First-principles data

crystal; symmetry; case; functional; result
KNaPtO2; Pmmn; -; HSE06 hybrid DFT; computed minimum vertical gap between the valence and conduction bands 3.06 eV
Ag2CuAsSe4; I-4; -; HSE06+D3; "computed minimum vertical gap between the valence and conduction bands 0.67 eV; calculated density 5.96 g/cm³; formation energy with respect to competing phases 30 meV atom⁻¹"
La2AcPo3; P-3m1; -; r2SCAN meta-GGA; "shear modulus G 17 GPa; elastic modulus (E) 45 GPa"
Tl2NiAs4Se8; P-1; -; HSE06 hybrid DFT; computed bandgap energy 1.4 eV
LaGaGeO5; Pbam; wavelength: 193, thickness: 1200, diameter: 40, bias: 3, gap: HSE06, bands: semilocal; AMSET (on r²SCAN's bands); "photodiode electron mobility μ_n 118.9 cm²/Vs; μ_h (photodiode) 4.7 cm²/Vs"
BaPt2Au; R-3m; -; r2SCAN meta-GGA; E_form -0.6 eV atom⁻¹
TaMn2; P63/mmc; -; r²SCAN+rVV10; "largest atomic magnetic moment 2.66 Bohr magnetons; magnetization 0.00 T; absolute DOS spin polarization at E_F 0.00 %; energy of the lowest non-ferromagnetic order relative to the ferromagnetic state -76.6 meV per magnetic atom"
Th2Te3; Pnma; -; r²SCAN+rVV10; atomic volume 32 Å³ per atom